| formula | system | functional | remark | Rh 3d5/2 XPS peak position on a Fermi-referenced binding-energy scale calibrated with one measured line [eV] | Rh 3d5/2 core-level shift with respect to the substrate line [eV] |
|---|---|---|---|---|---|
| clean Rh(111) | surface Rh atom (bonded to 9 Rh, and to 2 O of the adsorbate; 0.1 Å above the adsorbate-free surface's top heavy atom; one of 2 alike) beside intact adsorbed RuO4, coverage 1.01 per nm² | PBEsol ΔSCF on r2SCAN+rVV10 geometries | its lab check passed, but had no case like this; partly dissociated, with a bond stretched by over 18%; at best metastable, as a reacted form is lower | 307.39 | 0.17 |